Computed values

With HSE12s, we obtain for LiNbO3-type zinc metagermanate (sheared by +5.4% between the [11̄00] and [112̄0] axes) a calculated lowest direct band-gap energy E_dir of 4.092 eV.